Computed values

Hg1 Se3 Zn2 in #9, (010) face, 12.3 Å film / HSE06 hybrid DFT / calculated smallest direct gap: 1.935 eV
Ba3Sr in C2/m / HSE06 hybrid DFT / density of states within about 0.2 eV of the Fermi level: 1.118 states/eV per atom
HfO2 in Pmn21 / HSE06 hybrid DFT (remark: doubtful: two programs disagree under PBEsol) / lattice constant c: 3.766 Å / mean distance to the nearest neighbour: 2.065 Å
Al3 Ta1 Ti2 in #65, neutral V_Ti, 36-atom cell, from the pure elements / HSE06 hybrid DFT (remark: doubtful: it includes the strain energy of another functional's geometry) / formation energy: 2.54 eV